## single W_Al defect 4.0 Å beneath the Al-terminated Al3Ta(110) surface
rev-vdW-DF2 results
vertical position of W above the clean surface's outermost atoms: -3.90 angstrom
off-center displacement of W: 0.07 angstrom
distance from the tungsten atom to its nearest tantalum neighbor: 2.71 angstrom
distance from the tungsten atom to its nearest aluminum neighbor: 2.82 angstrom
W Bader charge: -1.33 e
largest atomic displacement in the host lattice: 0.07 angstrom

## W in place of one Mo atom in the top plane of the Mo(111) surface
rev-vdW-DF2 results
vertical position of W above the clean surface's outermost atoms: -0.02 angstrom
off-center displacement of W: 0.02 angstrom
distance from the tungsten atom to its nearest molybdenum neighbor: 2.46 angstrom
W Bader charge: -0.20 e
largest atomic displacement in the host lattice: 0.02 angstrom

## W_Mo defect 3.1 Å beneath the Si-terminated surface of tetragonal MoSi2(112)
rev-vdW-DF2 results
vertical position of W above the clean surface's outermost atoms: -3.07 angstrom
off-center displacement of W: 0.00 angstrom
distance from the tungsten atom to its nearest silicon neighbor: 2.60 angstrom
distance from the tungsten atom to its nearest molybdenum neighbor: 3.17 angstrom
W Bader charge: 0.06 e
largest atomic displacement in the host lattice: 0.06 angstrom

## W-substituted CoSi2(110) (one Co replaced in the terminating Co/Si plane)
rev-vdW-DF2 results
vertical position of W above the clean surface's outermost atoms: 0.12 angstrom
off-center displacement of W: 0.54 angstrom
distance from the tungsten atom to its nearest silicon neighbor: 2.43 angstrom
W Bader charge: -0.02 e
largest atomic displacement in the host lattice: 0.89 angstrom

## single W_Si defect 1.9 Å beneath the Si-terminated NbSi2(10-12) surface
rev-vdW-DF2 results
vertical position of W above the clean surface's outermost atoms: -1.94 angstrom
off-center displacement of W: 0.18 angstrom
distance from the tungsten atom to its nearest niobium neighbor: 2.60 angstrom
distance from the tungsten atom to its nearest silicon neighbor: 2.61 angstrom
W Bader charge: -0.11 e
largest atomic displacement in the host lattice: 0.19 angstrom

## W in place of one Ta atom 1.2 Å below the Si-terminated TaSi2(10-12) surface
rev-vdW-DF2 results
vertical position of W above the clean surface's outermost atoms: -1.33 angstrom
off-center displacement of W: 0.12 angstrom
distance from the tungsten atom to its nearest silicon neighbor: 2.51 angstrom
W Bader charge: 0.14 e
largest atomic displacement in the host lattice: 0.09 angstrom

## W in place of one Ti atom 4.5 Å below the Ti(0001) surface
rev-vdW-DF2 results
remark: magnetic, but relaxed without spin
vertical position of W above the clean surface's outermost atoms: -4.49 angstrom
off-center displacement of W: 0.04 angstrom
distance from the tungsten atom to its nearest titanium neighbor: 2.85 angstrom
W Bader charge: -2.30 e
largest atomic displacement in the host lattice: 0.06 angstrom

## W in place of one Si atom 3.1 Å below the Ni-terminated δ-Ni2Si(100) surface, axes b < a < c
rev-vdW-DF2 results
vertical position of W above the clean surface's outermost atoms: -2.96 angstrom
off-center displacement of W: 0.12 angstrom
distance from the tungsten atom to its nearest nickel neighbor: 2.39 angstrom
W Bader charge: 0.74 e
largest atomic displacement in the host lattice: 0.13 angstrom